LaTc2BeSi2 [P4/mmm]
functional: a learned potential, quasi-harmonic to first order, on a structure that the potential relaxed and DFT didn't
mean linear thermal expansion at 300 K by a learned potential: 7.4 10⁻⁶/K
mean linear thermal expansion from 300 to 1000 K by a learned potential: 8.1 10⁻⁶/K
mean Grüneisen parameter at 300 K by a learned potential: 1.43
thermal pressure coefficient at 300 K by a learned potential: 3.02 MPa/K
thermal expansion along a at 300 K by a learned potential: 5.6 10⁻⁶/K
thermal expansion along b at 300 K by a learned potential: 5.6 10⁻⁶/K

YGeB [I4_1md]
functional: a learned potential, quasi-harmonic to first order, on a structure that the potential relaxed and DFT didn't
mean linear thermal expansion at 300 K by a learned potential: 10.7 10⁻⁶/K
mean linear thermal expansion from 300 to 1000 K by a learned potential: 11.9 10⁻⁶/K
mean Grüneisen parameter at 300 K by a learned potential: 1.69
thermal pressure coefficient at 300 K by a learned potential: 3.84 MPa/K
thermal expansion along a at 300 K by a learned potential: 13.1 10⁻⁶/K
thermal expansion along b at 300 K by a learned potential: 13.1 10⁻⁶/K

Ni3LiGe [R3m]
functional: PET-OMat, quasi-harmonic to first order (on a structure that the potential relaxed and DFT didn't)
mean linear thermal expansion at 300 K by a learned potential: 15.6 10⁻⁶/K
mean linear thermal expansion from 300 to 1000 K by a learned potential: 16.7 10⁻⁶/K
mean Grüneisen parameter at 300 K by a learned potential: 1.99
thermal expansion along a at 300 K by a learned potential: 16.1 10⁻⁶/K
thermal expansion along b at 300 K by a learned potential: 16.1 10⁻⁶/K
thermal expansion along c at 300 K by a learned potential: 14.5 10⁻⁶/K

Sn3Mo2Sc3Si [P6_3/mcm]
functional: a learned potential, quasi-harmonic to first order, on a structure that the potential relaxed and DFT didn't
mean linear thermal expansion at 300 K by a learned potential: 10.0 10⁻⁶/K
mean linear thermal expansion from 300 to 1000 K by a learned potential: 10.5 10⁻⁶/K
mean Grüneisen parameter at 300 K by a learned potential: 1.77
thermal pressure coefficient at 300 K by a learned potential: 3.60 MPa/K
thermal expansion along a at 300 K by a learned potential: 10.0 10⁻⁶/K
thermal expansion along b at 300 K by a learned potential: 10.0 10⁻⁶/K

BaTb2MgO5 [Immm]
functional: a learned potential, quasi-harmonic to first order, on a structure that the potential relaxed and DFT didn't
mean linear thermal expansion at 300 K by a learned potential: 12.2 10⁻⁶/K
mean linear thermal expansion from 300 to 1000 K by a learned potential: 13.4 10⁻⁶/K
mean Grüneisen parameter at 300 K by a learned potential: 1.97
thermal pressure coefficient at 300 K by a learned potential: 4.88 MPa/K
thermal expansion along a at 300 K by a learned potential: 9.6 10⁻⁶/K
thermal expansion along b at 300 K by a learned potential: 15.0 10⁻⁶/K

CoZrC2 [Amm2]
functional: a learned potential, quasi-harmonic to first order, on a structure that the potential relaxed and DFT didn't
mean linear thermal expansion at 300 K by a learned potential: 6.7 10⁻⁶/K
mean linear thermal expansion from 300 to 1000 K by a learned potential: 7.9 10⁻⁶/K
mean Grüneisen parameter at 300 K by a learned potential: 1.54
thermal pressure coefficient at 300 K by a learned potential: 4.41 MPa/K
thermal expansion along a at 300 K by a learned potential: 12.5 10⁻⁶/K
thermal expansion along b at 300 K by a learned potential: 0.6 10⁻⁶/K

LaBaNaCl6 [P3]
functional: a learned potential, quasi-harmonic to first order, on a structure that the potential relaxed and DFT didn't
mean linear thermal expansion at 300 K by a learned potential: 22.7 10⁻⁶/K
mean Grüneisen parameter at 300 K by a learned potential: 1.66
thermal pressure coefficient at 300 K by a learned potential: 2.58 MPa/K
thermal expansion along a at 300 K by a learned potential: 26.0 10⁻⁶/K
thermal expansion along b at 300 K by a learned potential: 26.0 10⁻⁶/K
thermal expansion along c at 300 K by a learned potential: 16.0 10⁻⁶/K

Nb5B3C [Cmcm]
functional: a learned potential, quasi-harmonic to first order, on a structure that the potential relaxed and DFT didn't
mean linear thermal expansion at 300 K by a learned potential: 5.1 10⁻⁶/K
mean linear thermal expansion from 300 to 1000 K by a learned potential: 6.2 10⁻⁶/K
mean Grüneisen parameter at 300 K by a learned potential: 1.54
thermal pressure coefficient at 300 K by a learned potential: 3.94 MPa/K
thermal expansion along a at 300 K by a learned potential: 3.9 10⁻⁶/K
thermal expansion along b at 300 K by a learned potential: 8.4 10⁻⁶/K

Zr3Si2 [P4/mbm]
functional: a learned potential, quasi-harmonic to first order, on a structure that the potential relaxed and DFT didn't
mean linear thermal expansion at 300 K by a learned potential: 7.1 10⁻⁶/K
mean linear thermal expansion from 300 to 1000 K by a learned potential: 7.7 10⁻⁶/K
mean Grüneisen parameter at 300 K by a learned potential: 1.47
thermal pressure coefficient at 300 K by a learned potential: 2.96 MPa/K
thermal expansion along a at 300 K by a learned potential: 6.4 10⁻⁶/K
thermal expansion along b at 300 K by a learned potential: 6.4 10⁻⁶/K

Al3Ga4Ni3 [Im-3m]
functional: a learned potential, quasi-harmonic to first order, on a structure that the potential relaxed and DFT didn't
mean linear thermal expansion at 300 K by a learned potential: 12.3 10⁻⁶/K
mean linear thermal expansion from 300 to 1000 K by a learned potential: 13.1 10⁻⁶/K
mean Grüneisen parameter at 300 K by a learned potential: 1.58
thermal pressure coefficient at 300 K by a learned potential: 4.14 MPa/K
thermal expansion along a at 300 K by a learned potential: 12.3 10⁻⁶/K
thermal expansion along b at 300 K by a learned potential: 12.3 10⁻⁶/K

ReW4P4 [I4/m]
functional: PET-OMAD, quasi-harmonic to first order (on a structure that the potential relaxed and DFT didn't)
mean linear thermal expansion at 300 K by a learned potential: 6.9 10⁻⁶/K
mean linear thermal expansion from 300 to 1000 K by a learned potential: 7.5 10⁻⁶/K
mean Grüneisen parameter at 300 K by a learned potential: 1.75
thermal expansion along a at 300 K by a learned potential: 8.0 10⁻⁶/K
thermal expansion along b at 300 K by a learned potential: 8.0 10⁻⁶/K
thermal expansion along c at 300 K by a learned potential: 4.8 10⁻⁶/K

WAlErO6 [P312]
functional: PET-OMat, quasi-harmonic to first order (on a structure that the potential relaxed and DFT didn't)
mean linear thermal expansion at 300 K by a learned potential: 5.6 10⁻⁶/K
mean linear thermal expansion from 300 to 1000 K by a learned potential: 6.9 10⁻⁶/K
mean Grüneisen parameter at 300 K by a learned potential: 1.00
thermal expansion along a at 300 K by a learned potential: 4.7 10⁻⁶/K
thermal expansion along b at 300 K by a learned potential: 4.7 10⁻⁶/K
thermal expansion along c at 300 K by a learned potential: 7.3 10⁻⁶/K